Within r²SCAN+rVV10 with HSE06 band edges, Cmcm LaRh(010) on a R-3c Al2O3(0001) substrate (remark: this method failed a lab check: a barrier's change between two metals on one substrate) is found to have an electron barrier of 3.53 eV and a hole barrier of 4.67 eV.

Within r²SCAN+rVV10, P-421c Pd4Se(001)/I-42d CaGeN2(110) (remark: this method failed a lab check: work of separation) is found to have a work of separation of 2.48 J/m².

Fm-3m Co2FeSi(100)/Pa-3 FeS2(100) was studied in r²SCAN+rVV10, where its shortest distance across equals 2.20 Å and its interface dipole equals -0.37 eV.

Within r2SCAN, the TaGe2/InGaP2(001) interface is found to have an interface energy of 0.95 J/m².